a regular Si-O bond near the interface of HfO2/nitrided SiO2 on Si(001) (1.4 Å into the amorphous SiO2 from interface 2, the first interface of SiO2 with HfO2, total charge 0, reaction: Si-O + H2O → Si-OH + H-O) was studied in HSE06 + transition-state theory with a kT/h prefactor (remark: one path at one site in one model; the reactants have a lower arrangement; not checked against measurements), where its log10 of the ZPE-corrected forward rate constant in s⁻¹ at 125 °C equals -0.3 and its log10 of the ZPE-corrected forward rate constant in s⁻¹ at 400 °C equals 5.3.